Crystal, Symmetry, experiment, Functional, Heat of formation [eV atom⁻¹]
Ir2RuNi, "I4/mmm, tetragonal", -, r²SCAN, 0.03
FeTc4VGe2, "P4/mmm, tetragonal", -, PBE, -0.18
SnBeNa2S4, "I-42m, tetragonal", -, r²SCAN, -0.98
LiZnNbO4, P4122, -, r²SCAN, -2.47
β-AgI3O8, -, -, r2SCAN+rVV10, -0.32
ReAgSr2O6, "P21/c, monoclinic", -, r²SCAN, -2.21
ordered GaPSe0.75S3.25, "P1, triclinic", -, HSE06+D3, -0.47
AlLaN2, "P4/nmm, tetragonal", -, r²SCAN, -1.49
2M-tungsten disulphide, -, WS2 (P63/mmc): formation enthalpy = -259.41 kJ/mol (298 K), r2SCAN+rVV10, -0.74
sodium thioantimonate(III), "R3m, rhombohedral", -, r²SCAN, -1.01
LuLiS2, "I41/amd, tetragonal", -, r²SCAN, -2.08
TiMoNi6, P-6m2, -, PBEsol, -0.29